compound; symmetry; theory; E_form [eV per atom]
Ru5Ta4Zn; P4/mmm, No. 123; r²SCAN; -0.41